dissociative electron capture by gaseous AsOBr₂ to give AsBr₂ + O⁻ was studied in PBE0-D3(BJ)//ωB97X-D3(BJ) (remark: not checked against measurements), where its thermochemical threshold at 0 K equals 1.93 eV.